r2SCAN+rVV10 with HSE06 band edges gives the tantalum oxynitride (100)/monoclinic HZO(001) [ferroelectric hafnia (100)] heterojunction a valence offset (film less substrate) of 1.54 eV and a conduction offset (film less substrate) of -1.10 eV.

r2SCAN+rVV10 with HSE06 band edges gives the hexagonal boron nitride (0001)/calcium tungstate (101) heterojunction a valence offset (film less substrate) of 0.167 eV and a conduction offset (film less substrate) of 0.103 eV.

r2SCAN+rVV10 with HSE06 band edges gives P4/nmm WO3(001) on Pm-3m SrTiO3(100) a valence offset (film less substrate) of 0.512 eV and a conduction offset (film less substrate) of -1.16 eV.

r2SCAN+rVV10 with HSE06 band edges predicts that Pnma SrTa2O6(100) on I-42d ZnGeAs2(110), fit 2 has a valence offset (film less substrate) of -4.72 eV and a conduction offset (film less substrate) of -0.935 eV.

r2SCAN+rVV10 with HSE06 band edges predicts that the Cs2HgO2(101)/La2GeI2(0001) heterojunction has a valence offset (film less substrate) of -0.319 eV and a conduction offset (film less substrate) of 2.45 eV.

r2SCAN+rVV10 with HSE06 band edges gives Fm-3m K2PtCl6(110) on P4mm BaTiO3(110) a valence offset (film less substrate) of -1.22 eV and a conduction offset (film less substrate) of -1.58 eV.

r2SCAN+rVV10 with HSE06 band edges predicts that the calcium titanate (010)/titanium dioxide (101) [I41/amd] heterojunction, coincidence cell 3 has a valence offset (film less substrate) of 1.39 eV and a conduction offset (film less substrate) of 1.72 eV.

r2SCAN+rVV10 with HSE06 band edges gives Fm-3m KI(100) on Pmc21 ScAlN2(010) [wurtzite (10-10)] a valence offset (film less substrate) of -1.78 eV and a conduction offset (film less substrate) of -1.28 eV.

r2SCAN+rVV10 with HSE06 band edges gives the RbLaSe2(10-14)/titanium dioxide (100) [P42/mnm] heterojunction a valence offset (film less substrate) of 2.12 eV and a conduction offset (film less substrate) of 1.62 eV.

r2SCAN+rVV10 with HSE06 band edges predicts that the zirconium dichloride (0001)/indium phosphide (100) heterojunction, coincidence cell 2 has a valence offset (film less substrate) of 0.374 eV and a conduction offset (film less substrate) of 0.361 eV.

r2SCAN+rVV10 with HSE06 band edges gives the SiGe(110)/tin dioxide (110) heterojunction a valence offset (film less substrate) of 3.18 eV and a conduction offset (film less substrate) of 1.33 eV.

r2SCAN+rVV10 with HSE06 band edges predicts that the strontium cyanamide (01-12)/tin dioxide (110) heterojunction has a valence offset (film less substrate) of 1.41 eV and a conduction offset (film less substrate) of 2.96 eV.

r2SCAN+rVV10 with HSE06 band edges predicts that I-42d AgAlTe2(101) on P63/m Sr3GaN3(10-11) has a valence offset (film less substrate) of -0.0299 eV and a conduction offset (film less substrate) of 0.511 eV.

r2SCAN+rVV10 with HSE06 band edges predicts that the magnesium chloride (0001)/SrBi2O4(100) heterojunction has a valence offset (film less substrate) of -3.58 eV and a conduction offset (film less substrate) of -0.115 eV.

r2SCAN+rVV10 with HSE06 band edges predicts that the AgScSe2(10-12)/OsAl2(110) heterojunction has a valence offset (film less substrate) of -0.634 eV and a conduction offset (film less substrate) of -0.318 eV.

r2SCAN+rVV10 with HSE06 band edges gives the cubic cadmium sulfide (110)/Pb2OClF(001) heterojunction, coincidence cell 2 a valence offset (film less substrate) of 0.663 eV and a conduction offset (film less substrate) of -0.563 eV.

r2SCAN+rVV10 with HSE06 band edges gives the ruthenium diarsenide (010)/cubic hafnium oxide (111) heterojunction a valence offset (film less substrate) of 1.84 eV and a conduction offset (film less substrate) of -2.60 eV.

r2SCAN+rVV10 with HSE06 band edges gives the strontium pyrotantalate (010)/copper indium diselenide (110) heterojunction a valence offset (film less substrate) of -3.28 eV and a conduction offset (film less substrate) of 0.335 eV.

r2SCAN+rVV10 with HSE06 band edges predicts that the barium zinc oxysulfide (010)/thallium iodide (010) heterojunction has a valence offset (film less substrate) of -0.422 eV and a conduction offset (film less substrate) of 0.706 eV.

r2SCAN+rVV10 with HSE06 band edges predicts that the potassium bromide (110)/strontium titanate (110) heterojunction has a valence offset (film less substrate) of 0.168 eV and a conduction offset (film less substrate) of 2.35 eV.

r2SCAN+rVV10 with HSE06 band edges predicts that the potassium azide (112)/molybdenum diselenide (0001) heterojunction has a valence offset (film less substrate) of -0.304 eV and a conduction offset (film less substrate) of 3.81 eV.

r2SCAN+rVV10 with HSE06 band edges gives C2/c Y2SiO5(10-1) on F-43m InSb(100) a valence offset (film less substrate) of -3.58 eV and a conduction offset (film less substrate) of 2.89 eV.

r2SCAN+rVV10 with HSE06 band edges gives the trigonal lanthanum oxide (0001)/praseodymium oxysulfide (0001) heterojunction (remark: 4f levels left out) a valence offset (film less substrate) of -0.897 eV and a conduction offset (film less substrate) of 0.501 eV.

r2SCAN+rVV10 with HSE06 band edges predicts that Pna21 ZnSiN2(010) on P3121 AlPO4(10-10) has a valence offset (film less substrate) of 2.55 eV and a conduction offset (film less substrate) of -0.409 eV.